Computed values

Crystal, Space group, System, Method, Result, observed
BaCaAu₂Ge₂, "P3̄m1, trigonal", -, r2SCAN, density 7.95 g/cm³; energy above competing phases 39 meV/atom; cohesive energy 3.85 eV/atom; states at Fermi level 0.41 per eV per atom, -
lithium metagermanate (Li₂GeO₃), "C2/c, monoclinic", -, r2SCAN, density 4.58 g/cm³; energy above competing phases 55 meV/atom; cohesive energy 4.67 eV/atom, "Li2GeO3 (orthorhombic, Cmc21): density 3.53 g/cm³"
ZrRuGa, P-62m, -, PBE, density 8.50 g/cm³; cohesive energy 5.78 eV/atom; states at Fermi level 0.80 per eV per atom, -
Cs₃Y₂Br₉, "P3̄m1, trigonal", -, r2SCAN+rVV10, density 4.23 g/cm³; energy above competing phases 16 meV/atom; cohesive energy 3.90 eV/atom, -
MgSiO₂(OH)₂, "Pm, monoclinic", -, r2SCAN+rVV10, density 3.43 g/cm³; cohesive energy 5.09 eV/atom, "MgSiO2(OH)2 (phase H, Pnnm): density 3.466 g/cm³"
divanadium hydride (V₂H), "I4₁/amd, tetragonal", -, r2SCAN, density 6.00 g/cm³; energy above competing phases 9 meV/atom; cohesive energy 4.07 eV/atom; states at Fermi level 0.71 per eV per atom, -
Re₂B₃, "R3m, rhombohedral", -, r2SCAN, density 13.91 g/cm³; energy above competing phases 43 meV/atom; cohesive energy 7.11 eV/atom; states at Fermi level 0.25 per eV per atom, -
rock-salt lanthanum monoxide, "Fm3̄m, cubic", -, r2SCAN, density 7.54 g/cm³; energy above competing phases 13 meV/atom; cohesive energy 6.44 eV/atom; states at Fermi level 0.52 per eV per atom, -
Ba₂BiNbO₆, "R3, rhombohedral", -, PBE, density 6.90 g/cm³; energy above competing phases 25 meV/atom; cohesive energy 5.67 eV/atom, -
KMn₂FeS₄, "P2/c, monoclinic", -, r2SCAN, density 2.69 g/cm³; energy above competing phases 60 meV/atom; cohesive energy 3.99 eV/atom, -
Ge₃Ir₂S₃, "R3̄, rhombohedral", without spin polarization, PBE, density 7.79 g/cm³; cohesive energy 4.81 eV/atom, "IrGe1.5S1.5 (alloy, skutterudite-type): density 8.12 g/cm³ (298 K, X-ray diffraction)"
K₂Be₅H₁₂, "P1, triclinic", -, r2SCAN, density 1.09 g/cm³; energy above competing phases 13 meV/atom; cohesive energy 2.77 eV/atom, -